Compound  Space group  Case  Functional  Remark  Result
fluorine-terminated m-HfO2(001) with a bridging F density of 7.6 nm⁻²  -  S atom (bonded to 2 H, and to Hf of the surface; donating an H bond to O) of intact adsorbed H2S, adsorbate coverage of 0.95 per nm²  r2SCAN on r2SCAN+rVV10 geometries  one of several forms of this termination; the surface is metastable, as it has a lower form  Bader charge of S (ground state) -0.08 e; Bader charge of S (with the core hole, counting its charge) -0.10 e; adsorbate's gain of Bader electrons with the core hole (which overstates the charge transfer) 0.21
molybdenite (molybdenum disulfide)  P6_3/mmc, hexagonal  Nb dopant on a Mo site complexed with H in an interstitial position, 2H polytype, at the measured lattice, charge 0, atom: S with 1 H at 1.36 Å, 2 Mo at 2.38 Å and 1 Nb at 2.42 Å, 1.4 Å from the defect  r2SCAN meta-GGA  -  Bader charge of S (ground state) -0.54 e; change in the Bader charge of S (from the perfect crystal) 0.08 e
additional S atom in a-TiN  -  one cell, ground-state site, nearest neighbors Ti at 2.43, 2.46, 2.47, 2.48, 2.52 and 2.59 Å  r2SCAN meta-GGA  a most stable site has a host atom moved to another place, and a lower one may have been missed; a learned potential made the glass  Bader charge of S -1.39 e; rough partial volume of S 13.5 Å³; largest displacement of a host atom (one of N) 1.60 Å
β-gallium oxide  C2/m, monoclinic  S dopant on an O site, charge +4, on the O site with 3 Ga at 1.84 to 1.94 Å, atom: S with 2 O at 1.58 to 1.59 Å and 2 Ga at 2.39 to 2.40 Å, part of the defect  r2SCAN meta-GGA  metastable, as the same atoms form a lower defect  Bader charge of S (ground state) 1.22 e
hydroxylated rutile SnO2(110), with 4.7 terminal OH and 4.7 bridging OH per nm²  -  S atom (in SH; bonded to H, and to Sn of the surface; accepting 2 H bonds from O, donating an H bond to O) of the adsorbed product of the step OH* + H2S → SH* + H2O, coverage 0.78 per nm²  r2SCAN on r2SCAN+rVV10 geometries  the product may have lower forms  Bader charge of S (ground state) -0.52 e; Bader charge of S (with the core hole, counting its charge) -0.33 e; adsorbate's gain of Bader electrons with the core hole (which overstates the charge transfer) 0.43